GaAlAs2 (space group P3m1) (P3m1 chemical order, 33% hetero-pairs) was studied in DFT-PBE, where its ΔE relative to the P3m1 ordered structure (17% unlike pairs) equals 0.680 meV atom⁻¹.
Within DFT-PBEsol, Sc2GaN3 (space group P63/mmc) is found to have a ΔE relative to the P3m1 ordered structure (17% unlike pairs) of -8.363 meV atom⁻¹.
Within r2SCAN+D3(BJ), Ga2AlN3 (space group P63mc) (remark: doubtful: it includes the strain energy of another functional's geometry) is found to have a ΔE relative to the P3m1 ordered structure (17% unlike pairs) of 0.579 meV atom⁻¹.
YSc3Al2N6 (space group P3m1) (P3m1 chemical order, 8% hetero-pairs) was studied in DFT-PBEsol (remark: doubtful: it includes the strain energy of another functional's geometry), where its ΔE relative to the P3m1 ordered structure (17% unlike pairs) equals 2.356 meV atom⁻¹.
GaAlN2 (space group P3m1) (P3m1 chemical order, 33% hetero-pairs) was studied in DFT-PBEsol, where its ΔE relative to the P3m1 ordered structure (17% unlike pairs) equals 1.068 meV atom⁻¹.
InAlP2 (space group P3m1) (P3m1 order with 33% unlike pairs) was studied in GFN1-xTB (tight binding), where its ΔE relative to the P3m1 ordered structure (17% unlike pairs) equals -62.81 meV atom⁻¹.
Within rSCAN, SnSiGe2 (space group P3m1) (P3m1 order with 33% unlike pairs) (remark: doubtful: it includes the strain energy of another functional's geometry) is found to have a ΔE relative to the P3m1 ordered structure (17% unlike pairs) of 0.298 meV atom⁻¹.
MgZn2O3 (space group P63mc) was studied in DFT-PBE, where its ΔE relative to the P3m1 ordered structure (17% unlike pairs) equals -2.176 meV atom⁻¹.
GaAl2N3 (space group P3m1) (P3m1 order with 33% unlike pairs) was studied in PET-OMat-S (machine-learned potential), where its ΔE relative to the P3m1 ordered structure (17% unlike pairs) equals 0.481 meV atom⁻¹.
Within DFT (LDA), Ga4Se3S (space group P3m1) (P3m1 chemical order, 0% hetero-pairs) (remark: doubtful: it includes the strain energy of another functional's geometry) is found to have a ΔE relative to the P3m1 ordered structure (17% unlike pairs) of 0.212 meV atom⁻¹.
Within DFT (r2SCAN), CuPt-ordered Ga2PAs (space group R3m) is found to have a ΔE relative to the P3m1 ordered structure (17% unlike pairs) of 0.159 meV atom⁻¹.
Within DFT (LDA), In4Se3S (space group P3m1) (P3m1 order with 0% unlike pairs) is found to have a ΔE relative to the P3m1 ordered structure (17% unlike pairs) of -0.510 meV atom⁻¹.
Within GFN1-xTB (tight binding), Ga3PAs2 (space group P63mc) is found to have a ΔE relative to the P3m1 ordered structure (17% unlike pairs) of -2.566 meV atom⁻¹.
Ga2AlAs3 (space group P63mc) was studied in PET-MAD-S 1.6 (machine-learned potential), where its ΔE relative to the P3m1 ordered structure (17% unlike pairs) equals 0.493 meV atom⁻¹.
MgZnO2 (space group P3m1) (P3m1 chemical order, 33% hetero-pairs) was studied in DFT (LDA), where its ΔE relative to the P3m1 ordered structure (17% unlike pairs) equals -2.334 meV atom⁻¹.
Al2AsP (space group P3m1) (P3m1 order with 33% unlike pairs) was studied in DFT (r2SCAN) (remark: doubtful: it includes the strain energy of another functional's geometry), where its ΔE relative to the P3m1 ordered structure (17% unlike pairs) equals 0.033 meV atom⁻¹.